According to HSE06 with spin-orbit coupling, ScAsTe in Pnma has a HSE06 band gap including spin–orbit coupling of 0.45 eV and a signed inversion gap at the HSE06 level (positive if normal, negative if inverted) of 0.55 eV.